Calculated properties

* gaseous RuH(PF3)2⁻, anion of: hydridobis(trifluorophosphine)ruthenium: ωB97M-V//ωB97X-D3(BJ) ground-state spin multiplicity (2S + 1) 1
* gaseous TiClI, name: chloroiodotitanium: ωB97M-V//ωB97X-D3(BJ) ground-state spin multiplicity (2S + 1) 3
* gaseous ZrCl(OH)⁻, anion of: chloro(hydroxo)zirconium: ωB97M-V//ωB97X-D3(BJ) ground-state spin multiplicity (2S + 1) 2
* gaseous FeOBr⁺, cation of: bromooxoiron: ωB97M-V//ωB97X-D3(BJ) ground-state spin multiplicity (2S + 1) 5
* gaseous SH: ωB97M-V//PBE0-D3(BJ) ground-state multiplicity 2
* gaseous YBr: ωB97M-V//PBE0-D3(BJ) ground-state multiplicity 1
* gaseous VCl3(NHMe)⁻, anion of: trichloro(methylamido)vanadium: ωB97M-V//ωB97X-D3(BJ) ground-state spin multiplicity (2S + 1) 3
* gaseous TeO2(OH)⁺, rearranged, cation of: hydroxodioxotellurium: ωB97M-V//ωB97X-D3(BJ) ground-state spin multiplicity (2S + 1) 1